Q: What does r2SCAN+rVV10 give for C<sub>24</sub>H<sub>18</sub>Cl<sub>2</sub>N<sub>4</sub>O<sub>2</sub> [P-1, no. 2]?
A: The mean Bader basin volume (C) is 9.6 Å³, the mean Bader basin volume (H) is 5.0 Å³, the mean Bader basin volume (O) is 18.3 Å³, the mean Bader basin volume (N) is 14.5 Å³ and the mean Bader basin volume (Cl) is 35.8 Å³.

Task: estimate the r²SCAN result for O8 Sc1 Tl1 W2 [C2/c, no. 15].
Answer: mean Bader basin volume (Tl) 23.6 Å³, mean Bader basin volume (Sc) 8.8 Å³, mean Bader basin volume (W) 9.0 Å³ and mean Bader basin volume (O) 12.7 Å³

Q: What does r²SCAN give for SrMgCu10 [Pmmm]?
A: The mean Bader basin volume (Sr) is 17.2 Å³, the mean Bader basin volume (Mg) is 6.7 Å³ and the mean Bader basin volume (Cu) is 15.1 Å³.

Q: What does r2SCAN+U give for F8 Hf1 V2 [C2/m, no. 12]?
A: The mean Bader basin volume (Hf) is 9.8 Å³, the mean Bader basin volume (V) is 10.6 Å³ and the mean Bader basin volume (F) is 14.3 Å³.

Task: estimate the r²SCAN result for Ge2 Sc1 Ta2 Y1 [P4mm, no. 99].
Answer: mean Bader basin volume (Y) 16.4 Å³, mean Bader basin volume (Sc) 13.1 Å³, mean Bader basin volume (Ta) 18.1 Å³ and mean Bader basin volume (Ge) 27.4 Å³

Q: What does r²SCAN give for Au8 Ba3 [Immm, no. 71]?
A: The mean Bader basin volume (Ba) is 26.4 Å³ and the mean Bader basin volume (Au) is 26.9 Å³.

Task: estimate the r2SCAN+rVV10 result for As2 In1 K2 Li1 [Cmce, no. 64].
Answer: mean Bader basin volume (K) 23.0 Å³, mean Bader basin volume (Li) 4.0 Å³, mean Bader basin volume (In) 22.4 Å³ and mean Bader basin volume (As) 42.7 Å³

Task: estimate the r²SCAN result for SrRh4B [P6/mmm].
Answer: mean Bader basin volume (Sr) 16.6 Å³, mean Bader basin volume (Rh) 17.6 Å³ and mean Bader basin volume (B) 7.0 Å³

Task: estimate the r²SCAN result for phosphorus oxynitride [Cc, no. 9].
Answer: mean Bader basin volume (P) 3.0 Å³, mean Bader basin volume (O) 14.3 Å³ and mean Bader basin volume (N) 17.3 Å³

Q: What does r²SCAN give for Ca2 Sr1 Zn1 [Immm, no. 71]?
A: The mean Bader basin volume (Sr) is 27.4 Å³, the mean Bader basin volume (Ca) is 27.1 Å³ and the mean Bader basin volume (Zn) is 63.5 Å³.

Q: What does r²SCAN give for Co4 Sn1 U1 [F-43m, no. 216]?
A: The mean Bader basin volume (U) is 18.9 Å³, the mean Bader basin volume (Co) is 12.6 Å³ and the mean Bader basin volume (Sn) is 18.5 Å³.

Task: estimate the r²SCAN result for Au2 Ba4 Pd1 [C2/m, no. 12].
Answer: mean Bader basin volume (Ba) 37.5 Å³, mean Bader basin volume (Pd) 43.8 Å³ and mean Bader basin volume (Au) 46.2 Å³

Q: What does r²SCAN give for Nb4 Pt5 Sn5 [I-4, no. 82]?
A: The mean Bader basin volume (Nb) is 15.1 Å³, the mean Bader basin volume (Pt) is 26.1 Å³ and the mean Bader basin volume (Sn) is 22.2 Å³.

Task: estimate the r²SCAN result for Ba4 Bi3 Sn9 [P6<sub>3</sub>/mmc, no. 194].
Answer: mean Bader basin volume (Ba) 28.9 Å³, mean Bader basin volume (Sn) 33.7 Å³ and mean Bader basin volume (Bi) 36.6 Å³

Q: What does r2SCAN+rVV10 give for Pb2Pa2Se7 [Imm2]?
A: The mean Bader basin volume (Pb) is 24.8 Å³, the mean Bader basin volume (Pa) is 19.8 Å³ and the mean Bader basin volume (Se) is 27.8 Å³.

Q: What does r²SCAN give for Zr6MoSb2 [P-62m]?
A: The mean Bader basin volume (Zr) is 18.0 Å³, the mean Bader basin volume (Mo) is 27.9 Å³ and the mean Bader basin volume (Sb) is 31.1 Å³.

Task: estimate the r2SCAN+rVV10 result for C<sub>30</sub>H<sub>20</sub>Co<sub>2</sub>N<sub>6</sub>O<sub>8</sub> [P-1, no. 2].
Answer: mean Bader basin volume (Co) 9.2 Å³, mean Bader basin volume (C) 9.3 Å³, mean Bader basin volume (O) 15.9 Å³, mean Bader basin volume (N) 12.2 Å³ and mean Bader basin volume (H) 6.2 Å³

Task: estimate the r²SCAN result for Cm<sub>2</sub>Sn<sub>2</sub>O<sub>7</sub> [Fd-3m, no. 227].
Answer: mean Bader basin volume (Cm) 17.0 Å³, mean Bader basin volume (Sn) 10.1 Å³ and mean Bader basin volume (O) 13.4 Å³

Q: What does r2SCAN+rVV10 give for Cu1 Hf1 K1 Se2 Te1 [P2<sub>1</sub>/m, no. 11]?
A: The mean Bader basin volume (K) is 20.8 Å³, the mean Bader basin volume (Cu) is 14.3 Å³, the mean Bader basin volume (Hf) is 13.6 Å³, the mean Bader basin volume (Te) is 39.8 Å³ and the mean Bader basin volume (Se) is 32.8 Å³.

Task: estimate the r2SCAN+rVV10 result for Bi3 S1 Te2 [P-3m1, no. 164].
Answer: mean Bader basin volume (Bi) 29.1 Å³, mean Bader basin volume (Te) 40.2 Å³ and mean Bader basin volume (S) 27.0 Å³

Task: estimate the r²SCAN result for Cu2 Yb1 [P6<sub>3</sub>/mmc, no. 194].
Answer: mean Bader basin volume (Yb) 15.9 Å³ and mean Bader basin volume (Cu) 16.4 Å³

Q: What does r2SCAN+rVV10 give for NaYSe2 [R-3m]?
A: The mean Bader basin volume (Na) is 9.5 Å³, the mean Bader basin volume (Y) is 15.1 Å³ and the mean Bader basin volume (Se) is 38.1 Å³.

Task: estimate the r²SCAN result for C4 Hg1 Mn1 N4 S4 [I-4, no. 82].
Answer: mean Bader basin volume (Hg) 23.6 Å³, mean Bader basin volume (Mn) 12.7 Å³, mean Bader basin volume (C) 11.6 Å³, mean Bader basin volume (N) 20.9 Å³ and mean Bader basin volume (S) 29.1 Å³

Q: What does r2SCAN+rVV10 give for S2 Te2 Y3 [C2/m, no. 12]?
A: The mean Bader basin volume (Y) is 15.6 Å³, the mean Bader basin volume (Te) is 43.1 Å³ and the mean Bader basin volume (S) is 30.1 Å³.